DFT results

According to GGA-PBE, Co4NiSi4V3 (space group Pm) (-0.8% biaxial strain parallel to (001)) has a density of states N(E) averaged over approximately E_F ± 0.4 eV of 0.935 states/eV per atom, a spin polarisation of the electronic states near the Fermi level of 4.52 %, a maximum local spin moment of 0.723 Bohr magnetons, a total energy per atom referenced to zero strain of 1.449 meV per atom and an average in-plane stress (tensile positive) of -2.459 GPa. At the LDA level, Al5Cu6 (space group C2/c) shows a density of states N(E) averaged over approximately E_F ± 0.4 eV of 0.338 states/eV per atom. According to rev-vdW-DF2, Mo3ReS8 (space group Pmm2) has a density of states N(E) averaged over approximately E_F ± 0.4 eV of 0.259 states/eV per atom. According to GGA-PBEsol, O5PW (space group Pnma) (uniaxially strained by -1% along [010]) (remark: doubtful) has a density of states N(E) averaged over approximately E_F ± 0.4 eV of 0.369 states/eV per atom. According to GGA-PBEsol, CHfNTi (space group Cm) (uniaxially strained by -1.5% along [010]) has a density of states N(E) averaged over approximately E_F ± 0.4 eV of 0.277 states/eV per atom, a total energy per atom referenced to zero strain of 3.751 meV per atom and a uniaxial stress (tension positive) of -7.316 GPa. At the PBE+D3(BJ) level, MoSSe3Ti (space group P3m1) (-2% biaxial strain parallel to (0001)) shows a density of states N(E) averaged over approximately E_F ± 0.4 eV of 0.310 states/eV per atom, a total energy per atom referenced to zero strain of 10.32 meV per atom and an average in-plane stress (tensile positive) of -4.040 GPa. According to GGA-PBEsol, TiCoSi (space group Pnma) (+3.6% shear strain between [100] and [010]) has a density of states N(E) averaged over approximately E_F ± 0.4 eV of 0.767 states/eV per atom, a total energy per atom referenced to zero strain of 6.908 meV per atom and a σ_shear of 4.835 GPa. According to r²SCAN, Ta3Si (space group P42/n) (+0.8% uniaxial strain along [001]) has a density of states N(E) averaged over approximately E_F ± 0.4 eV of 0.534 states/eV per atom, a total energy per atom referenced to zero strain of 0.762 meV per atom and a uniaxial stress (tension positive) of 1.920 GPa. At the GGA-PBEsol level, hexagonal NaO9W3 (space group P6/mmm) shows a density of states N(E) averaged over approximately E_F ± 0.4 eV of 0.135 states/eV per atom. According to GGA-PBE, C2Mn5 (space group C2/c) has a density of states N(E) averaged over approximately E_F ± 0.4 eV of 1.141 states/eV per atom. According to vdW-DF, Au4Co2Pd3Sb3 (space group P3m1) has a density of states N(E) averaged over approximately E_F ± 0.4 eV of 0.769 states/eV per atom, a spin polarisation of the electronic states near the Fermi level of -40.27 % and a maximum local spin moment of 1.979 Bohr magnetons. At the vdW-DF2 level, Se8Sn3Ti (space group P2/m) (+0.75% biaxial strain parallel to (100)) (remark: doubtful: it relaxed to a cell whose proportions differ from the given one's by over 8%) shows a density of states N(E) averaged over approximately E_F ± 0.4 eV of 0.633 states/eV per atom, a total energy per atom referenced to zero strain of 0.575 meV per atom and an average in-plane stress (tensile positive) of 0.455 GPa. At the GGA-PBE level, HfWTi2O8 (space group P-4m2) (+1% biaxial strain in the (110) plane) (remark: doubtful) shows a density of states N(E) averaged over approximately E_F ± 0.4 eV of 0.440 states/eV per atom and a spin polarisation of the electronic states near the Fermi level of 44.51 %. At the LDA level, Ti3NbAl2C2 (space group P-3m1) (P-3m1 order with 17% unlike pairs) shows a density of states N(E) averaged over approximately E_F ± 0.4 eV of 0.370 states/eV per atom and an energy relative to the ordered P3m1 structure of -0.125 meV per atom. According to rSCAN, Pb7Si4Sn5 (space group P3m1) has a density of states N(E) averaged over approximately E_F ± 0.4 eV of 0.234 states/eV per atom. At the GFN1-xTB (tight binding) level, Nb2WMoSe8 (space group Pmm2) (-1% biaxial strain in the (010) plane) shows a density of states N(E) averaged over approximately E_F ± 0.4 eV of 0.603 states/eV per atom, a total energy per atom referenced to zero strain of 1.418 meV per atom and an average in-plane stress (tensile positive) of -1.302 GPa. At the SCAN level, Mn9InGa2 (space group P-62m) (remark: doubtful) shows a density of states N(E) averaged over approximately E_F ± 0.4 eV of 0.858 states/eV per atom, a spin polarisation of the electronic states near the Fermi level of -5.98 % and a maximum local spin moment of 2.783 Bohr magnetons. According to RPBE, In5GaN5Sb (space group P3m1) has a density of states N(E) averaged over approximately E_F ± 0.4 eV of 0.153 states/eV per atom. At the GGA-PBE level, FeMn2Te3 (space group R-3c) (at a pressure of 4 GPa) shows a density of states N(E) averaged over approximately E_F ± 0.4 eV of 1.045 states/eV per atom, a spin polarisation of the electronic states near the Fermi level of -32.46 % and a maximum local spin moment of 2.407 Bohr magnetons. According to LDA, HfN3TiZr (space group P3m1) has a density of states N(E) averaged over approximately E_F ± 0.4 eV of 0.336 states/eV per atom. At the r²SCAN level, TiTaSi4 (space group Pmma) shows a density of states N(E) averaged over approximately E_F ± 0.4 eV of 0.329 states/eV per atom. At the PBE+D3(BJ) level, NbS8W3 (space group P-6m2) (-2.4% biaxial strain parallel to (0001)) (remark: doubtful: the average over energy may be far from the value at the Fermi level itself, and can even change the other way) shows a density of states N(E) averaged over approximately E_F ± 0.4 eV of 0.192 states/eV per atom. According to r²SCAN, ordered Ni2Ge0.5Si0.5 (space group Pmmn) (uniaxially strained by +1.6% along [010]) has a density of states N(E) averaged over approximately E_F ± 0.4 eV of 0.500 states/eV per atom, a total energy per atom referenced to zero strain of 2.332 meV per atom and a uniaxial stress (tension positive) of 4.163 GPa. At the LDA level, MoSe8TaW2 (space group Pmm2) (-1% biaxial strain parallel to (010)) (remark: doubtful) shows a density of states N(E) averaged over approximately E_F ± 0.4 eV of 0.269 states/eV per atom.